a-In-Zn-O (cation ratio In:Zn = 2:1), O atom (bonded to 3 In; 3.77 Å from the defect) at an O vacancy (charge +2; the missing O was bonded to 3 In; nearest metals In at 1.9 Å, In at 2.2 Å, In at 2.5 Å, In at 3.0 Å and In at 3.2 Å) by r²SCAN (remark: not checked against measurements; a learned potential made the glass; without the cell's charged background, about 0.2 eV higher per unit of positive charge; with the core hole its sign may differ) => initial-state O 1s core-level shift (CLS) from the mean O binding energy in the defect-free film -0.02 eV, O 1s BE shift (initial state only, same atom, defective minus pristine) -0.15 eV
amorphous In-Ga-Zn-O (In:Ga:Zn = 1:4:1), O atom (bonded to 3 Ga and 1 Zn; 3.49 Å from the defect) at an O vacancy holding two H (charge 0; as two H on metals; the missing O was bonded to 1 In, 1 Ga and 2 Zn; nearest metals Zn at 1.9 Å, Zn at 2.0 Å, In at 2.2 Å, Ga at 2.3 Å and Ga at 3.6 Å) by r²SCAN (remark: not checked against measurements; a learned potential made the glass; includes a lasting rearrangement of the glass; with the core hole its sign may differ) => initial-state O 1s core-level shift (CLS) from the mean O binding energy in the defect-free film 0.55 eV, O 1s BE shift (initial state only, same atom, defective minus pristine) 0.22 eV
amorphous In-Ga oxide (In:Ga = 2:1), O atom (bonded to 3 In and 1 Ga; 3.69 Å from the defect) at an O vacancy holding one H (charge -1; as H on metal; the missing O was bonded to 1 In and 2 Ga; nearest metals In at 1.5 Å, Ga at 2.1 Å, Ga at 2.1 Å, In at 3.2 Å and Ga at 3.4 Å) by r²SCAN (remark: not checked against measurements; a learned potential made the glass; the structure isn't a minimum in HSE06; it may ionize in a larger cell; metals trap two of the electrons, and in HSE06 such forms are almost never as stable as charge +1; without the cell's charged background, about 0.2 eV higher per unit of positive charge; with the core hole its sign may differ) => initial-state O 1s core-level shift (CLS) from the mean O binding energy in the defect-free film 0.26 eV, O 1s BE shift (initial state only, same atom, defective minus pristine) -0.11 eV
a-Ga-Zn-O (cation ratio Ga:Zn = 2:1), O atom (bonded to 2 Ga and 1 Zn; 3.16 Å from the defect) at an O vacancy holding two H (charge +2; as one H on metal and a hydroxyl; the missing O was bonded to 2 Ga and 2 Zn; nearest metals Ga at 1.9 Å, Zn at 1.9 Å, Ga at 2.4 Å, Zn at 2.5 Å and Zn at 3.3 Å) by r²SCAN (remark: not checked against measurements; a learned potential made the glass; without the cell's charged background, about 0.2 eV higher per unit of positive charge; with the core hole its sign may differ) => initial-state O 1s core-level shift (CLS) from the mean O binding energy in the defect-free film 0.51 eV, O 1s BE shift (initial state only, same atom, defective minus pristine) 0.02 eV